First-principles data

r2SCAN+rVV10, averaged at 300 K predicts that monoclinic Tl2Ge2Se5 (C2/c, No. 15) has an average effective mass of holes of 1.34 m0.

r2SCAN, averaged at 300 K predicts that Ag2Hg7P8Br6 (C2/m) has an average effective mass of holes of 0.83 m0.

a calculation of effective masses (r2SCAN on HSE06+D3's structure, without spin-orbit coupling) gives rhombohedral Y2CBr2 (R-3m, No. 166) an average effective mass of holes of 1.73 m0, an electron density-of-states effective mass of 2.49 m0, a m*e along the lightest axis of 0.38 m0, a largest principal value of the conduction-band effective mass tensor of 16.99 m0, an energy separation to the next conduction band at the CBM of 3.33 eV and a hole DOS mass of 5.27 m0.

r2SCAN+rVV10, averaged at 300 K gives orthorhombic KMn2SbSe (Cmcm, No. 63) an average effective mass of holes of 1.35 m0.

r2SCAN, averaged at 300 K gives tetragonal lithium zinc thiophosphate (I-4, No. 82) an average effective mass of holes of 1.10 m0.

r2SCAN, averaged at 300 K gives monoclinic Sr3MgGe2O8 (P2_1/c, No. 14) an average effective mass of holes of 5.68 m0.

r2SCAN, averaged at 300 K gives orthorhombic MgTiN2 (Pmmn, No. 59) an average effective mass of holes of 0.35 m0.

r2SCAN, averaged at 300 K predicts that Tl4V2O7 (P-3m1) has an average effective mass of holes of 0.70 m0.

r2SCAN+rVV10, averaged at 300 K predicts that rhombohedral RbCrSe2 (R-3m, No. 166) has an average effective mass of holes of 1.95 m0.

a calculation of effective masses (r2SCAN on HSE06's structure, without spin-orbit coupling) predicts that hexagonal Sr3AsN (P6_3/mmc, No. 194) has an average effective mass of holes of 0.30 m0, an electron density-of-states effective mass of 0.17 m0, a m*e along the lightest axis of 0.12 m0, a largest principal value of the conduction-band effective mass tensor of 0.23 m0, an energy separation to the next conduction band at the CBM of 0.62 eV and a hole DOS mass of 0.37 m0.

r2SCAN+rVV10, averaged at 300 K predicts that orthorhombic gallium oxybromide (Pca2_1, No. 29) has an average effective mass of holes of 1.789 m0.

r2SCAN, averaged at 300 K gives Na2FeAgAs2 (P-4m2) an average effective mass of holes of 0.38 m0.

a calculation of effective masses (r2SCAN on HSE06+D3's structure, without spin-orbit coupling) predicts that orthorhombic antimony selenoiodide (Pnma, No. 62) has an average effective mass of holes of 0.94 m0, an electron density-of-states effective mass of 0.92 m0, a lightest-direction me* (r2SCAN) of 0.20 m0, a largest principal value of the conduction-band effective mass tensor of 0.83 m0, an energy separation to the next conduction band at the CBM of 0.19 eV and a hole DOS mass of 3.00 m0.

r2SCAN+rVV10, without spin-orbit coupling, averaged at 300 K predicts that cubic K3AuSO4 (P-43m, No. 215) has an average effective mass of holes of 0.83 m0.

r2SCAN, averaged at 300 K gives monoclinic Li10Hf2MoN8 (P2_1/m, No. 11) an average effective mass of holes of 0.69 m0.

a calculation of effective masses (r2SCAN on HSE06+D3's structure, without spin-orbit coupling) predicts that TlI-type tin monosulfide has an average effective mass of holes of 0.09 m0, an electron density-of-states effective mass of 0.34 m0, a m*e along the lightest axis of 0.08 m0, a largest principal value of the conduction-band effective mass tensor of 0.77 m0, an energy separation to the next conduction band at the CBM of 3.39 eV and a hole DOS mass of 0.21 m0. As measured, SnS (orthorhombic, Pnma) has a hole mass of 0.95 m_e (density-of-states) and an electron mass of 0.45 m_e (density-of-states).

r2SCAN+rVV10, averaged at 300 K gives orthorhombic potassium calcium iodide (Cmcm, No. 63) an average effective mass of holes of 1.69 m0.

r2SCAN, averaged at 300 K gives trigonal CaCd2P2 (P-3m1, No. 164) an average effective mass of holes of 0.48 m0.

a calculation of effective masses (r2SCAN on HSE06's structure, without spin-orbit coupling) gives tetragonal BePdS2 (P4_2/mmc, No. 131) an average effective mass of holes of 0.92 m0, a smallest principal effective mass of holes of 0.73 m0, a largest principal effective mass of holes of 1.98 m0, a hole DOS mass of 0.96 m0, a splitting between the top two valence bands at the VBM of 0.42 eV and a closest approach in energy of the top valence band to the next lower band around the VBM of 0.15 eV.

r2SCAN+rVV10, averaged at 300 K gives Cs3Sb2I9 (P-3m1) an average effective mass of holes of 0.84 m0.

r2SCAN, averaged at 300 K predicts that orthorhombic LiCuHfS3 (Cmc2_1, No. 36) has an average effective mass of holes of 0.72 m0.

r2SCAN+rVV10, averaged at 300 K gives monoclinic TlFeS2 (C2/m, No. 12) an average effective mass of holes of 1.65 m0.

r2SCAN+rVV10, averaged at 300 K gives CuSe2Br (P21/c) an average effective mass of holes of 1.60 m0.

r2SCAN, averaged at 300 K predicts that tetragonal Mn2TlAsSe (I4mm, No. 107) has an average effective mass of holes of 1.21 m0.